First-principles data

formula	symmetry	case	functional	average DOS within approximately ±0.2 eV of the Fermi level [states/eV per atom]
tetragonal Al$_4$GaY$_5$ (110)	No. 123	10.1 Å film	r2SCAN meta-GGA	0.553
ZrNb3N4	P-6m2	(11-20) surface, 7.5 Å film	HSE06 hybrid DFT	0.426
hexagonal RuLa (11$\bar{2}$0)	No. 194	7.3 Å film	DFT (PBEsol)	0.728
NiSi	-	thin (001)-oriented layer, about 8 Å thick, with Pt for the outermost Ni	r2SCAN meta-GGA	0.350